Computed values

reaction NH3* + F* → NH2* + HF* on Ru(0001) precovered with 5.9 N per nm², surface cell area 1.02 nm² / rev-vdW-DF2 (remark: this method missed its lab check on clean surfaces' barriers) / energy barrier measured from the isolated adsorbed reactants: 1.27 eV / activation energy of the reverse reaction from the separately adsorbed products: 0.54 eV / coverage-induced shift of the transition-state energy from its clean-surface value, both relative to the gas phase: 0.35 eV
surface reaction CH3C(O)CHCHCHCH* + O* ⟶ CH2C(O)CHCHCHCH* + OH* on the Ir(211) slab / RPBE//rev-vdW-DF2 (remark: the barrier may be too low, as DFT didn't follow the whole path) / energy barrier measured from the isolated adsorbed reactants: 1.36 eV
surface reaction CH2CCH* + O* ⟶ CH2CC* + OH* on the Mo(111) slab / rev-vdW-DF2 (remark: this method missed its lab check) / energy barrier measured from the isolated adsorbed reactants: 1.35 eV
surface reaction CHCHC* + O* ⟶ CCHC* + OH* on the Rh(211) slab / optB88-vdW//rev-vdW-DF2 (remark: the same calculation in rev-vdW-DF2 missed its lab check; a much lower path may exist) / energy barrier measured from the isolated adsorbed reactants: 1.68 eV